Compound	Case	Method	Remark	¹⁷O quadrupolar coupling constant C_Q [MHz]
low-density a-InGaZnO4 (ρ = 4.75 g/cm³)	O atom (bonded to 1 In and 3 Zn; 3.88 Å from the defect) at an O vacancy (charge +2; the missing O was bonded to 2 In and 2 Zn; nearest metals Zn at 1.9 Å, Zn at 2.3 Å, In at 2.3 Å, In at 3.0 Å and Zn at 3.3 Å)	HSE06 on r2SCAN geometries	such values missed their lab check; a learned potential made the glass; the structure isn't a minimum in HSE06; includes a lasting rearrangement of the glass	2.98